Computed values

HfO₂/GaAs(110) with As_Ga near the interface, distance into GaAs from interface 2 of 1.1 Å, interface 2 being the lower (110) face of GaAs against HfO₂, neighbours 3 As + 1 O / HSE06 (remark: one site in one model; a metastable level; includes a wider rearrangement of the stack; the defect moves or rebonds away from this site; not converged with the cell's size; this method missed its lab check) / energy of the -1/-2 transition level relative to the valence-band edge of GaAs 0.61 eV / energy from the -1/-2 defect transition level up to the GaAs CBM 0.64 eV / Fermi level above the amorphous HfO₂ VBM at which charge states -1 and -2 have equal formation energy 3.72 eV / energy from the -1/-2 transition level up to the amorphous HfO₂ CBM 1.83 eV
As vacancy in the interfacial region between Al₂O₃ and the Ga-terminated GaAs(001) substrate, 1.7 Å from interface 1 toward the GaAs bulk, top cation-terminated (001) GaAs/Al₂O₃ boundary, bonds to 4 Ga / HISS (remark: one site in one model; a metastable level in HSE06; the defect moves or rebonds away from this site; the same calculation in HSE06 missed its lab check) / energy of the -2/-3 transition level relative to the valence-band edge of GaAs 0.67 eV